DD-RSH-CAM run on rutile GeO2 (space group P42/mnm), point defect Mn_i (remark: a lower state may be missing; less sure for a partly filled d or f shell; the host's gap may be too wide; this method missed its lab check) finished: transition level above valence band (+3/+2) = 2.87 eV, transition level below conduction band (+3/+2) = 2.32 eV, transition level above valence band (+2/+1) = 4.46 eV, transition level below conduction band (+2/+1) = 0.73 eV
HSE06 run on 4H-SiC, (Mg_Si + Mg_Si) complex, hexagonal and quasi-cubic Si sites, net spin 5 μB at charge +1 and 4 μB at charge 0, metastable configuration at charge 0 (remark: the spin is unsure) finished: transition level above valence band (+1/0) = 0.28 eV, transition level below conduction band (+1/0) = 2.86 eV
HSE06 run on cubic diamond (C), point defect Zr_C, N↑ − N↓ equivalent to 1 μB at q = +1 and 0 μB at q = 0 finished: transition level above valence band (+1/0) = 0.47 eV, transition level below conduction band (+1/0) = 4.82 eV
r²SCAN run on alpha-quartz SiO2 (space group P3221), (F_O + C_O) complex, total spin moment of 1 μB in the +2 charge state and 0 μB in the +1 charge state, with a metastable structure in the +1 charge state (remark: one charge is never the lowest (negative U); a lower electronic state was found; the pair isn't bound at some charges; this method missed its lab check) finished: transition level above valence band (+2/+1) = 1.82 eV, transition level below conduction band (+2/+1) = 4.78 eV
HSE06 run on ZB GaAs, (H_i + Cu_Ga) complex, N↑ − N↓ equivalent to 1 μB at q = 0 and 0 μB at q = -1 finished: transition level above valence band (0/-1) = 0.19 eV, transition level below conduction band (0/-1) = 1.16 eV
HSE06 run on HfO2 (space group Pca21), Al on Hf's site, net spin 1 μB at charge 0 and 0 μB at charge -1 (remark: the same atoms are lower as another defect) finished: transition level above valence band (0/-1) = 1.03 eV, transition level below conduction band (0/-1) = 5.06 eV